| formula | space group | system | theory | remark | result |
|---|---|---|---|---|---|
| chlorine-covered silicon (001)-2×1 surface with its in-plane lattice parameter changed by −3.0% | - | reaction H2(g) + Cl* → H* + HCl(g) (exchange with a surface group; the two bonds swap partners) at a surface Si atom, 2.22 nm² cell | transition-state theory on ωB97M-V//r2SCAN+rVV10 | not checked against measurements | log₁₀ of the rate of crossing the barrier from the gas, per free site, in s⁻¹, at p = 1 Torr and T = 400 °C -13.4; log₁₀ of the rate of crossing the barrier from the gas, per free site, in s⁻¹, at p = 1 Torr and T = 600 °C -9.4; log₁₀ of the rate of crossing the barrier from the gas, per free site, in s⁻¹, at p = 1 Torr and T = 800 °C -6.9; log₁₀ of the rate of crossing the barrier from the gas, per free site, in s⁻¹, at p = 1 Torr and T = 1000 °C -5.1 |
| monoclinic ZrO2 | P21/c | point defect V_O, charge -1, spin 1/2, on the O site with 4 Zr at a mean 2.21 Å, about C1 symmetry, nucleus: Zr with 6 O at 2.10 to 2.29 Å, with the most spin | PBEsol on HSE06 geometries | not checked against measurements | e²qQ/h (⁹¹Zr) -26.6 MHz |
| antiparallel HfS2 homobilayer switching from AbC AcB to AbC BaC stacking by interlayer sliding | - | under a vertical pressure of 2 GPa, sites lettered from the bottom, anions in capitals | rev-vdW-DF2 | not checked against measurements; sensitive to the choice of valence shells | interlayer sliding barrier 22.57 meV per unit cell; area-normalized sliding barrier 1.992 meV/Å^2; ideal interlayer shear strength 478 MPa |
| a-Al2O3 (7.2 OH/nm²) | - | reaction O-H* + Si2H6 → O-SiH3* + SiH4, 1.11 nm² cell, gas at 10 Pa | transition-state theory on r2SCAN+rVV10 | this method missed its lab check on sticking probabilities; one patch of a glass that a learned potential made; other bonds change too; the slab has a lower form | log10 of the rate constant of the reverse reaction in s⁻¹ at 250 °C -7.6; base-10 logarithm of the reactive sticking coefficient, 250 °C -8.1 |
| an O vacancy near the interface of amorphous Al2O3 on amorphous InGaZn4O7 | - | 6.7 Å into the amorphous InGaZn4O7 from interface 2, at a site bonded to 1 Ga + 1 In + 1 Zn, Fermi level at the VBM of amorphous InGaZn4O7, against O2 molecules | r²SCAN | one site in one model; not checked against measurements | formation energy (q = +1) 3.38 eV; formation energy (q = 0) 4.02 eV |
| perovskite phase of BiScO3 | - | stress-free, space group R3c, pseudocubic axes a ≤ b ≤ c, single domain at 0 K and fixed strain | r2SCAN+rVV10 with PBEsol's Born charges and ε∞ | not checked against measurements; the cell is polar, so this may be a frozen ferroelectric's response | c-axis relative permittivity between −1 and +1 MV/cm 44.0; field-induced polarization at 1 MV/cm along c (stiffer field polarity) 3.38 μC cm⁻²; U_stored (1 MV/cm, E ∥ c, stiffer polarity) 1.63 J/cm³; field-induced polarisation along c at 1 MV/cm, softer sense 4.24 μC cm⁻²; dielectric energy storage density at 1 MV/cm along the more polarizable of the +c and −c directions 2.22 J/cm³ |
| gallium zinc oxide (amorphous, 1 Ga per 5 Zn) | - | Zn atom (bonded to 3 O; to 4 O without the defect; 2.42 Å from the defect) at an O vacancy (charge 0; the missing O was bonded to 1 Ga and 2 Zn; nearest metals Ga at 1.6 Å, Zn at 1.7 Å, Zn at 2.4 Å, Zn at 2.8 Å and Zn at 2.8 Å) | HSE06 on r2SCAN geometries | such values missed their lab check; a learned potential made the glass | ⁶⁷Zn C_Q 46.6 MHz |
| pristine amorphous HfO2 | - | MoCl5 adsorbed, 1.19 nm² cell, gas at 10 Pa | transition-state theory on optB88-vdW//r2SCAN+rVV10 | not checked against measurements; one patch of a glass that a learned potential made | log10 θ_eq of the intact molecule at 250 °C, neglecting reactions 0.0 |
| the reaction MoO2Br2(g) + 3/2 N2H4(g) → Mo(s) + 3/2 N2(g) + 2 HBr(g) + 2 H2O(g) | - | - | RPBE//rev-vdW-DF2 | this method missed its lab check, putting depositions too far uphill | ΔE_elec of reaction 0.27 eV; ΔG_rxn (200 °C, each gas at 1 bar) -2.04 eV; ΔG_rxn (300 °C, each gas at 1 bar) -2.45 eV; ΔG_rxn (400 °C, each gas at 1 bar) -2.85 eV |
| a shorted capacitor of tetragonal (P4mm) BaTiO3 (001) between O-ended RuO2(110) electrodes | - | 11 cation planes thick, ending in TiO2, rutile RuO2 strained to fit the film, abrupt single-domain model | PBEsol on r2SCAN+rVV10 geometries | the same calculation in r2SCAN+rVV10 missed its lab check; sensitive to spin; includes any change in the interface's bonding | n-type SBH difference between polarization states (away from minus toward the electrode) 0.04 eV |
| elementary step cyclo[CH2CH2CH2CH2CH2CH]* → cyclo[CH2CH2CH2CH2CHCH]* + H* over Si-terminated WSi2(112) (tetragonal phase) | - | - | harmonic transition-state theory on r2SCAN+rVV10//rev-vdW-DF2 | the same calculation in rev-vdW-DF2 missed its lab check on barriers | log10 k_f(200 °C) in s⁻¹ -4.1; log10 k_f(300 °C) in s⁻¹ -1.1; log10 k_f(400 °C) in s⁻¹ 1.0; lg(k_rev/s⁻¹) at 300 °C, site-normalised, unit coverages -0.4 |
| gas-phase reaction Se(NEt2)2 → Se(NEt2) + NEt2 | - | - | CCSD(T)//PBE0-D3(BJ) | not checked against measurements | ΔH_diss(298 K) of the bond 179.7 kJ/mol |
| SiCl3* → SiCl2* + Cl* on Ni(111) | - | - | optB88-vdW//rev-vdW-DF2 | the same calculation in rev-vdW-DF2 missed its lab check | activation barrier relative to the adsorbed reactant 0.04 eV |
| B2H6 adsorbed on fluorinated β-Ga2O3(010), with 2.9 terminal F and 8.7 bridging F per nm² | - | coverage 0.73 per nm², intact | r2SCAN+rVV10 | the surface is metastable, as it has a lower form | Bader charge on the adsorbate (net, positive for electron loss) 0.13 e; change in vacuum level on adsorption -0.41 eV |
| gas-phase dissociation AlMeBr2 → AlMeBr + Br | - | - | ωB97M-V//ωB97X-D3(BJ) | not checked against measurements | BDE(0 K) 4.37 eV |
| Si-terminated bare CoSi2(111) surface (outermost trilayer Si-Co-Si) | - | surface Si atom (bonded to 3 Co and 2 Si, and to Zn of the adsorbate; level with the adsorbate-free surface's top heavy atom; one of 3 alike) beside reacted ZnEt2 (split into C2H5Zn (on Co and Si) and C2H5 (on Si)), coverage 0.91 per nm² | r2SCAN ΔSCF on r2SCAN+rVV10 geometries | its lab check passed, but had no case like this; other products may be lower | Fermi-referenced Si 2p3/2 XPS binding energy calibrated to a single measured peak 98.64 eV; Si 2p3/2 BE shift from the substrate signal -0.75 eV; Si 2p3/2 BE shift from the substrate line (initial-state part only) -0.48 eV; final-state contribution to the Si 2p3/2 core-level shift relative to the substrate peak -0.27 eV |